Computed values

| compound | space group | method | result |
|---|---|---|---|
| AlRhF6 | P2_1/c | HSE06 | computed smallest direct band-gap energy E_g,dir 3.59 eV |
| Ac2O3 (actinium oxide) | P-3m1 | HSE06 | computed smallest direct band-gap energy E_g,dir 5.29 eV |
| NbVO5 | P4/n | HSE06 | computed smallest direct band-gap energy E_g,dir 3.29 eV |
| CaMgHf2O6 | P42/nmc | HSE06 | computed smallest direct band-gap energy E_g,dir 6.12 eV |
| Ag3Ge5As6 | I-43m | r2SCAN | computed smallest direct band-gap energy E_g,dir 0.77 eV |
| LiCa2IBr2ClF | P-1 | HSE06 | computed smallest direct band-gap energy E_g,dir 5.76 eV |
| Ba3Ge2Se2 | P2/c | HSE06 | computed smallest direct band-gap energy E_g,dir 0.88 eV; computed band gap in the presence of spin-orbit coupling 0.83 eV |
| Be2Si3C4 | P-42m | HSE06 | computed smallest direct band-gap energy E_g,dir 2.25 eV; density 3.03 g cm⁻³; energy above the convex hull of competing phases 239 meV per atom |
| Rb2CdSiTe4 | I-42m | HSE06 | computed smallest direct band-gap energy E_g,dir 2.09 eV; computed band gap in the presence of spin-orbit coupling 1.70 eV |
| Tl2TaF7 | P2_1/c | HSE06 | computed smallest direct band-gap energy E_g,dir 5.91 eV; computed band gap in the presence of spin-orbit coupling 5.81 eV |
| KCoB3O6 | C222_1 | HSE06 | computed smallest direct band-gap energy E_g,dir 4.77 eV |
| CsSrSb | P4/nmm | HSE06+D3 | computed smallest direct band-gap energy E_g,dir 2.21 eV; computed band gap in the presence of spin-orbit coupling 2.05 eV; density 4.23 g cm⁻³; energy above the convex hull of competing phases -22 meV per atom |